First-principles data

Q: What does DD-PBE0 on HSE06 geometries give for a nearest-neighbor B_Al–Zr_Al pair in aluminium nitride (charge -1, spin 1, about Cs symmetry, nucleus: Al with 4 N at 1.87 to 1.90 Å, 5.39 Å from the atom with the most spin, mean of 2 alike) (remark: sensitive to the k-mesh)?
A: The aluminum-27 nuclear quadrupole coupling eQV_zz/h is 2.09 MHz and the site spin magnetisation (Voronoi-cell integration) is 0.009 electrons.